DFT results

Calculations on the (010) surface plane of Pt5Co (Cmmm, #65) (11.6 Å film) with DFT-r2SCAN yield a net magnetic moment μ of 0.54 μB per atom.
Calculations on the (100) surface plane of EuC2 (I4/mmm, #139) (7.6 Å film) with DFT-r2SCAN yield a net magnetic moment μ of 2.30 μB per atom.
Calculations on the (10-10) surface plane of PbAgCe (P63mc, #186) (4.2 Å film) with SCAN+rVV10 yield a net magnetic moment μ of 0.53 μB per atom.
Calculations on the (100) surface plane of GdSr2O4 (Pbam, #55) (15.3 Å film) with HISS yield a net magnetic moment μ of 0.86 μB per atom.
With HSEsol, we obtain for the (11-20) surface plane of HgMnTe2 (R-3m, #166) (3.8 Å film) a net magnetic moment μ of 1.25 μB per atom.
With r²SCAN+rVV10, we obtain for RuCuLiBr6 (R3, #146) a net magnetic moment μ of 0.22 μB per atom.
Calculations on Fe2Mn (P-3m1) with PBEsol+SOC yield a net magnetic moment μ of 1.64 μB per atom.
Calculations on the (0001) surface plane of Pt3V (P63/mmc, #194) (8.9 Å film) with AM05 yield a net magnetic moment μ of 0.18 μB per atom.
With DFT-PBEsol, we obtain for the (10-10) surface plane of Sn2AuCo3 (P-3m1, #164) (7.5 Å film) a net magnetic moment μ of 0.63 μB per atom.
In the lab, PuP (Fm-3m) shows a saturation moment per atom of 0.25 μB (NaCl type, approximate). Calculations on PuP (Fm-3m) with DFT-r2SCAN yield a net magnetic moment μ of 2.50 μB per atom.
Calculations on the (110) surface plane of IrMnTiGe (F-43m, #216) (6.3 Å film) with DFT-r2SCAN (remark: doubtful) yield a net magnetic moment μ of 0.76 μB per atom.
Calculations on NiZnMg2F8 (P-1, #2) with DFT (LDA) yield a net magnetic moment μ of 0.17 μB per atom.
Calculations on the (110) surface plane of VRb2F2Cl4 (C2/m, #12) (5.6 Å film) with HSEsol yield a net magnetic moment μ of 0.11 μB per atom.
Calculations on Pd2RhFe3 (Cmmm, #65) with DFT-r2SCAN yield a net magnetic moment μ of 1.79 μB per atom.
Calculations on a (001) slab of Co2Mn3 (about 9 Å thick ({11-21} on the underlying hexagonal axes), with Ni for the outermost Co) with DFT-PBEsol (remark: doubtful) yield a net magnetic moment μ of 0.70 μB per atom.
Calculations on CrLiSe2 (R-3m, #166) with HISS yield a net magnetic moment μ of 0.75 μB per atom.
With DFT-PBEsol, we obtain for the (11-20) surface plane of DyRbO2 (R-3m, #166) (3.5 Å film) a net magnetic moment μ of 1.25 μB per atom.
Calculations on the (100) surface of CrIr2Rh (I4/mmm) (5.7 Å film) with DFT-PBEsol yield a net magnetic moment μ of 0.43 μB per atom.
With DFT-PBEsol, we obtain for a (100) film of Rh4Ni5 (about 8 Å thick ({110} on the underlying cubic axes), with Pt for the outermost Ni) a net magnetic moment μ of 0.50 μB per atom.
With DFT-r2SCAN, we obtain for triclinic WCuO4 (remark: not the ground state) a net magnetic moment μ of 0.17 μB per atom.
With DFT-PBEsol, we obtain for Ni3Co3Fe2 (P-1, #2) a net magnetic moment μ of 1.45 μB per atom.
With SCAN+rVV10, we obtain for Cr2WMo3Nb2N4 (I4mm, #107) (remark: doubtful) a net magnetic moment μ of 0.27 μB per atom.
Calculations on MnVS4 (P-1, #2) with rVV10 (remark: doubtful) yield a net magnetic moment μ of 0.31 μB per atom.
With optB88-vdW, we obtain for NiCoRh8 (P2/m, #10) a net magnetic moment μ of 0.26 μB per atom.
Calculations on AuRhAg2 (Cmmm, #65) with AM05 yield a net magnetic moment μ of 0.14 μB per atom.
Calculations on the (001) surface plane of AgCr2S4 (C2/m, #12) (10.5 Å film) with HSE12 yield a net magnetic moment μ of 0.43 μB per atom.
With DFT-PBEsol, we obtain for MnKF3 (I4/mcm, #140) (remark: not the ground state) a net magnetic moment μ of 1.00 μB per atom.
With DFT-HSE06, we obtain for NiCo2Ru (R3m, #160) (remark: doubtful: the run may have ended in a false, metastable or unconverged electronic or spin state) a net magnetic moment μ of 1.46 μB per atom.
With HISS, we obtain for KTbS2 (R-3m) a net magnetic moment μ of 1.50 μB per atom.
With DFT (LDA), we obtain for the (110) surface plane of CuPt2Co (P4/mmm, #123) (7.6 Å film) a net magnetic moment μ of 0.65 μB per atom.
Calculations on the (110) surface of TiVRhGa (F-43m) (6.5 Å film) with DFT-r2SCAN yield a net magnetic moment μ of 0.75 μB per atom.
Calculations on NaHoS2 (R-3m) with DFT-r2SCAN (remark: not the ground state) yield a net magnetic moment μ of 1.00 μB per atom.